{"compound": "Ca6PtSb2", "space_group": "P-62m", "system": "recoil-free γ-ray resonance absorption by antimony-121", "method": "r2SCAN+rVV10", "Sb Mössbauer isomer shift with respect to InSb [mm/s]": 1.47, "antimony nuclear quadrupole coupling e²Qq [mm/s]": 0.26, "zz component of the Sb electric-field-gradient tensor in its principal axis system [×10²¹ V/m²]": -0.59, "quadrupole asymmetry parameter for antimony": 0.00}
{"compound": "Sc2Ti2SbAs", "space_group": "I4mm", "system": "recoil-free γ-ray resonance absorption by antimony-121", "method": "r2SCAN", "Sb Mössbauer isomer shift with respect to InSb [mm/s]": 2.13, "antimony nuclear quadrupole coupling e²Qq [mm/s]": -2.00, "zz component of the Sb electric-field-gradient tensor in its principal axis system [×10²¹ V/m²]": 4.56, "quadrupole asymmetry parameter for antimony": 0.12}
{"compound": "La4GeSb2", "space_group": "I-42d", "system": "121Sb Mössbauer spectrum", "method": "r2SCAN+rVV10", "Sb Mössbauer isomer shift with respect to InSb [mm/s]": 1.24, "antimony nuclear quadrupole coupling e²Qq [mm/s]": -2.84, "zz component of the Sb electric-field-gradient tensor in its principal axis system [×10²¹ V/m²]": 6.48, "quadrupole asymmetry parameter for antimony": 0.91}
{"compound": "Ca2AgSbS4", "space_group": "Fmm2", "system": "recoil-free γ-ray resonance absorption by antimony-121", "method": "r2SCAN", "Sb Mössbauer isomer shift with respect to InSb [mm/s]": -5.68, "antimony nuclear quadrupole coupling e²Qq [mm/s]": 7.97, "zz component of the Sb electric-field-gradient tensor in its principal axis system [×10²¹ V/m²]": -18.2, "quadrupole asymmetry parameter for antimony": 0.60}
{"compound": "ordered CoSb0.25As0.75", "space_group": "Pm", "system": "recoil-free γ-ray resonance absorption by antimony-121", "method": "r2SCAN", "Sb Mössbauer isomer shift with respect to InSb [mm/s]": 1.11, "antimony nuclear quadrupole coupling e²Qq [mm/s]": -5.36, "zz component of the Sb electric-field-gradient tensor in its principal axis system [×10²¹ V/m²]": 12.2, "quadrupole asymmetry parameter for antimony": 0.54}
{"compound": "PdPtCuSb", "space_group": "F-43m", "system": "121Sb Mössbauer spectrum", "method": "r2SCAN", "Sb Mössbauer isomer shift with respect to InSb [mm/s]": 0.87, "antimony nuclear quadrupole coupling e²Qq [mm/s]": 0.00}
{"compound": "CaGa2Sb2O7", "space_group": "R32", "system": "recoil-free γ-ray resonance absorption by antimony-121", "method": "r2SCAN", "Sb Mössbauer isomer shift with respect to InSb [mm/s]": -2.27, "antimony nuclear quadrupole coupling e²Qq [mm/s]": 15.05, "zz component of the Sb electric-field-gradient tensor in its principal axis system [×10²¹ V/m²]": -34.3, "quadrupole asymmetry parameter for antimony": 0.00}
{"compound": "AgCuSbS4", "space_group": "Imma", "system": "recoil-free γ-ray resonance absorption by antimony-121", "method": "r2SCAN", "Sb Mössbauer isomer shift with respect to InSb [mm/s]": 0.80, "antimony nuclear quadrupole coupling e²Qq [mm/s]": 0.92, "zz component of the Sb electric-field-gradient tensor in its principal axis system [×10²¹ V/m²]": -2.10}
{"compound": "C20H20AgF6N4Sb", "space_group": "I-4", "system": "recoil-free γ-ray resonance absorption by antimony-121", "method": "r2SCAN+rVV10", "Sb Mössbauer isomer shift with respect to InSb [mm/s]": 9.91, "antimony nuclear quadrupole coupling e²Qq [mm/s]": 0.25, "zz component of the Sb electric-field-gradient tensor in its principal axis system [×10²¹ V/m²]": -0.56, "quadrupole asymmetry parameter for antimony": 0.00}
{"compound": "Rb3Sr2SbO6", "space_group": "C2/m", "system": "121Sb Mössbauer spectrum", "method": "r2SCAN", "Sb Mössbauer isomer shift with respect to InSb [mm/s]": 7.26, "antimony nuclear quadrupole coupling e²Qq [mm/s]": -0.65, "zz component of the Sb electric-field-gradient tensor in its principal axis system [×10²¹ V/m²]": 1.49, "quadrupole asymmetry parameter for antimony": 0.35}
{"compound": "Ag7Au4Sb", "space_group": "C2/m", "system": "recoil-free γ-ray resonance absorption by antimony-121", "method": "r2SCAN", "Sb Mössbauer isomer shift with respect to InSb [mm/s]": -2.14, "antimony nuclear quadrupole coupling e²Qq [mm/s]": 3.28, "zz component of the Sb electric-field-gradient tensor in its principal axis system [×10²¹ V/m²]": -7.47, "quadrupole asymmetry parameter for antimony": 0.69}
{"compound": "C3H9Cl3GaSb", "space_group": "Pnma", "system": "121Sb Mössbauer spectrum", "method": "r2SCAN+rVV10", "Sb Mössbauer isomer shift with respect to InSb [mm/s]": 2.40, "antimony nuclear quadrupole coupling e²Qq [mm/s]": 4.21, "zz component of the Sb electric-field-gradient tensor in its principal axis system [×10²¹ V/m²]": -9.61, "quadrupole asymmetry parameter for antimony": 0.17}
{"compound": "Pd3SbTe", "space_group": "Pmc21", "system": "recoil-free γ-ray resonance absorption by antimony-121", "method": "r2SCAN", "Sb Mössbauer isomer shift with respect to InSb [mm/s]": -0.23, "antimony nuclear quadrupole coupling e²Qq [mm/s]": -7.27, "zz component of the Sb electric-field-gradient tensor in its principal axis system [×10²¹ V/m²]": 16.6, "quadrupole asymmetry parameter for antimony": 0.17}
{"compound": "Cs2SrPbSb2", "space_group": "Ibam", "system": "recoil-free γ-ray resonance absorption by antimony-121", "method": "r2SCAN+rVV10", "Sb Mössbauer isomer shift with respect to InSb [mm/s]": 0.21, "antimony nuclear quadrupole coupling e²Qq [mm/s]": 7.80, "zz component of the Sb electric-field-gradient tensor in its principal axis system [×10²¹ V/m²]": 17.8, "quadrupole asymmetry parameter for antimony": 0.97}
{"compound": "BaScSb", "space_group": "I4/mmm", "system": "recoil-free γ-ray resonance absorption by antimony-121", "method": "r2SCAN+rVV10", "Sb Mössbauer isomer shift with respect to InSb [mm/s]": 1.51, "antimony nuclear quadrupole coupling e²Qq [mm/s]": 0.04, "zz component of the Sb electric-field-gradient tensor in its principal axis system [×10²¹ V/m²]": -0.095, "quadrupole asymmetry parameter for antimony": 0.00}
{"compound": "ScSbO4", "space_group": "I41md", "system": "recoil-free γ-ray resonance absorption by antimony-121", "method": "r2SCAN", "Sb Mössbauer isomer shift with respect to InSb [mm/s]": 8.11, "antimony nuclear quadrupole coupling e²Qq [mm/s]": -4.83, "zz component of the Sb electric-field-gradient tensor in its principal axis system [×10²¹ V/m²]": 11.0, "quadrupole asymmetry parameter for antimony": 0.23}
{"compound": "MgCu4Sb2", "space_group": "P42/mnm", "system": "recoil-free γ-ray resonance absorption by antimony-121", "method": "r2SCAN", "Sb Mössbauer isomer shift with respect to InSb [mm/s]": 1.11, "antimony nuclear quadrupole coupling e²Qq [mm/s]": -6.20, "zz component of the Sb electric-field-gradient tensor in its principal axis system [×10²¹ V/m²]": 14.1, "quadrupole asymmetry parameter for antimony": 0.60}
{"compound": "Ag2SbAsSe4", "space_group": "Imma", "system": "recoil-free γ-ray resonance absorption by antimony-121", "method": "r2SCAN", "Sb Mössbauer isomer shift with respect to InSb [mm/s]": -7.42, "antimony nuclear quadrupole coupling e²Qq [mm/s]": 0.30, "zz component of the Sb electric-field-gradient tensor in its principal axis system [×10²¹ V/m²]": -0.69, "quadrupole asymmetry parameter for antimony": 0.15}
{"compound": "half-Heusler titanium cobalt antimonide", "system": "recoil-free γ-ray resonance absorption by antimony-121", "method": "r2SCAN", "Sb Mössbauer isomer shift with respect to InSb [mm/s]": 3.01, "antimony nuclear quadrupole coupling e²Qq [mm/s]": 0.00}
{"compound": "Sr2NiSbO6", "space_group": "C2/m", "system": "121Sb Mössbauer spectrum", "method": "r2SCAN", "Sb Mössbauer isomer shift with respect to InSb [mm/s]": 8.00, "antimony nuclear quadrupole coupling e²Qq [mm/s]": 4.24, "zz component of the Sb electric-field-gradient tensor in its principal axis system [×10²¹ V/m²]": -9.67, "quadrupole asymmetry parameter for antimony": 0.08}
{"compound": "Li2BaSb2", "space_group": "I4/mmm", "system": "recoil-free γ-ray resonance absorption by antimony-121", "method": "r2SCAN+rVV10", "Sb Mössbauer isomer shift with respect to InSb [mm/s]": 0.88, "antimony nuclear quadrupole coupling e²Qq [mm/s]": -19.51, "zz component of the Sb electric-field-gradient tensor in its principal axis system [×10²¹ V/m²]": 44.5, "quadrupole asymmetry parameter for antimony": 0.00}
{"compound": "Ti6InSb", "space_group": "Pm-3", "system": "recoil-free γ-ray resonance absorption by antimony-121", "method": "r2SCAN", "Sb Mössbauer isomer shift with respect to InSb [mm/s]": 2.76, "antimony nuclear quadrupole coupling e²Qq [mm/s]": 0.00}
{"compound": "Cs3SbS3", "space_group": "P213", "system": "recoil-free γ-ray resonance absorption by antimony-121", "method": "r2SCAN+rVV10", "Sb Mössbauer isomer shift with respect to InSb [mm/s]": -1.86, "antimony nuclear quadrupole coupling e²Qq [mm/s]": 11.52, "zz component of the Sb electric-field-gradient tensor in its principal axis system [×10²¹ V/m²]": -26.3, "quadrupole asymmetry parameter for antimony": 0.00}
{"compound": "ScPt6Sb", "space_group": "P4/mmm", "system": "recoil-free γ-ray resonance absorption by antimony-121", "method": "r2SCAN", "Sb Mössbauer isomer shift with respect to InSb [mm/s]": 0.64, "antimony nuclear quadrupole coupling e²Qq [mm/s]": -1.29, "zz component of the Sb electric-field-gradient tensor in its principal axis system [×10²¹ V/m²]": 2.94, "quadrupole asymmetry parameter for antimony": 0.00}
{"compound": "Sr4Sb2S", "space_group": "Cmce", "system": "recoil-free γ-ray resonance absorption by antimony-121", "method": "r2SCAN+rVV10", "Sb Mössbauer isomer shift with respect to InSb [mm/s]": 1.27, "antimony nuclear quadrupole coupling e²Qq [mm/s]": 3.36, "zz component of the Sb electric-field-gradient tensor in its principal axis system [×10²¹ V/m²]": -7.67, "quadrupole asymmetry parameter for antimony": 0.63}
{"compound": "BaCuBiSb", "space_group": "P4/nmm", "system": "recoil-free γ-ray resonance absorption by antimony-121", "method": "r2SCAN+rVV10", "Sb Mössbauer isomer shift with respect to InSb [mm/s]": 0.92, "antimony nuclear quadrupole coupling e²Qq [mm/s]": -2.49, "zz component of the Sb electric-field-gradient tensor in its principal axis system [×10²¹ V/m²]": 5.68, "quadrupole asymmetry parameter for antimony": 0.00}
{"compound": "MgPd5Sb", "space_group": "P4/mmm", "system": "recoil-free γ-ray resonance absorption by antimony-121", "method": "r2SCAN", "Sb Mössbauer isomer shift with respect to InSb [mm/s]": 1.75, "antimony nuclear quadrupole coupling e²Qq [mm/s]": 1.65, "zz component of the Sb electric-field-gradient tensor in its principal axis system [×10²¹ V/m²]": -3.76, "quadrupole asymmetry parameter for antimony": 0.00}
{"compound": "Sn6Sb2AsTe3", "space_group": "C2/m", "system": "121Sb Mössbauer spectrum", "method": "r2SCAN+rVV10", "Sb Mössbauer isomer shift with respect to InSb [mm/s]": -0.79, "antimony nuclear quadrupole coupling e²Qq [mm/s]": -0.51}
{"compound": "antimony trichloride difluoride", "space_group": "I4", "system": "recoil-free γ-ray resonance absorption by antimony-121", "method": "r2SCAN+rVV10", "Sb Mössbauer isomer shift with respect to InSb [mm/s]": 6.02, "antimony nuclear quadrupole coupling e²Qq [mm/s]": 5.99, "zz component of the Sb electric-field-gradient tensor in its principal axis system [×10²¹ V/m²]": -13.7, "quadrupole asymmetry parameter for antimony": 0.93}
{"compound": "Ca2GaSbP", "space_group": "P21/m", "system": "recoil-free γ-ray resonance absorption by antimony-121", "method": "r2SCAN+rVV10", "Sb Mössbauer isomer shift with respect to InSb [mm/s]": 0.51, "antimony nuclear quadrupole coupling e²Qq [mm/s]": 6.40, "zz component of the Sb electric-field-gradient tensor in its principal axis system [×10²¹ V/m²]": -14.6, "quadrupole asymmetry parameter for antimony": 0.39}
{"compound": "Na2AgSbCl8", "space_group": "P2/m", "system": "recoil-free γ-ray resonance absorption by antimony-121", "method": "r2SCAN+rVV10", "Sb Mössbauer isomer shift with respect to InSb [mm/s]": 4.10, "antimony nuclear quadrupole coupling e²Qq [mm/s]": -1.74, "zz component of the Sb electric-field-gradient tensor in its principal axis system [×10²¹ V/m²]": 3.98, "quadrupole asymmetry parameter for antimony": 0.02}
{"compound": "Sc4Sb2O", "space_group": "I4/mmm", "system": "recoil-free γ-ray resonance absorption by antimony-121", "method": "r2SCAN", "Sb Mössbauer isomer shift with respect to InSb [mm/s]": 2.13, "antimony nuclear quadrupole coupling e²Qq [mm/s]": -0.08, "zz component of the Sb electric-field-gradient tensor in its principal axis system [×10²¹ V/m²]": 0.176, "quadrupole asymmetry parameter for antimony": 0.00}